| formula | symmetry | case | theory | result | experiment |
|---|---|---|---|---|---|
| Cu2AgSnP7 | P-1 | - | strained cells' levels (r2SCAN, without spin-orbit coupling) | electrons' deformation potential 2.2 eV | - |
| Nd3Th4N7 | R3 | (02-21) surface | r²SCAN | surface energy 1.35 J/m2 | - |
| BaPtSb (barium platinum antimonide) | P-6m2 | - | r2SCAN+rVV10 | volume 29.4 Å³/atom | - |
| TlPbIn6O12 | R-3 | - | r²SCAN | shear modulus 51 GPa; Young's modulus 138 GPa | - |
| HgMo3Se6 (mercury molybdenum selenide) | C2/m | - | MPB, on r2SCAN+rVV10 with the gap of HSE06 | least pitch of two waveguides at 1550 nm 832 nm | - |
| Li3Sr3La5O12 (lithium strontium lanthanum oxide) | Pm | - | HSE06 | magnetic moment 0.00 μB/atom | - |
| SiAs4S4 | I-4 | carriers: holes | PBEsol, with HSE06's band energies | acoustic phonons' share of the holes' resistance, to the nearest 5% 5 %; holes' density-of-states mass on HSE06's bands 0.87 mₑ | - |
| MoH2 (molybdenum hydride) | Fm-3m | - | r²SCAN | density 7.67 g/cm³; energy above competing phases 74 meV/atom; cohesive energy 3.35 eV/atom; states at Fermi level 0.38 per eV per atom | - |
| Dy5S7 (dysprosium sulfide) | C2/m | - | r2SCAN+rVV10 | density 6.40 g/cm³; energy above competing phases 2 meV/atom; states at Fermi level 0.11 per eV per atom | density 6.35 g/cm³ |
| Ag1 In1 O8 Se2 | C2/m | - | TASK | theoretical excess of the least direct gap over the band gap in TASK 0.16 eV | - |
| C1 Hf2 N1 | I41/amd | spin-orbit: if heavy | the Boltzmann equation for a metal (on r2SCAN's electron-phonon coupling, with PBEsol's spin-orbit correction) | phonon-limited resistivity at 300 K 12.02 μΩ cm; phonon-limited resistivity at 300 K along the best direction in r2SCAN, with any correction for spin-orbit coupling 10.54 μΩ cm; ratio of the highest to the lowest resistivity by direction in r2SCAN, with any correction for spin-orbit coupling 1.58; mean free path of electrons at 300 K in r2SCAN, with any correction for spin-orbit coupling 10.4 nm; Drude lifetime of the electrons at 300 K in r2SCAN, with any correction for spin-orbit coupling 10.4 fs; resistivity at 300 K of a square wire 8 nm wide in r2SCAN, with any correction for spin-orbit coupling 18.9 μΩ cm | - |
| As2 Be5 Se3 Zn1 | Imm2 | - | TASK | theoretical excess of the least direct gap over the band gap in TASK 0.03 eV | - |
| ZrI3 | Pmmn | - | r2SCAN+rVV10 | shear modulus 10 GPa; Young's modulus 24 GPa | - |
| Os11IrSi12 | P3 | - | r²SCAN | mean linear thermal expansion at 300 K in the full quasi-harmonic approximation by r2SCAN 3.7 10⁻⁶/K; share of the positive part of the expansion at 300 K that modes with a negative Grüneisen parameter cancel, by r2SCAN 2 % | - |
| intermetallic LaRuSn3(210) surface | Pm-3n | - | r²SCAN | surface energy 1.03 J/m2 | - |
| ordered Cd0.5Zn0.5GeO3 | R3 | - | HSE06 | volume 9.9 Å³/atom | - |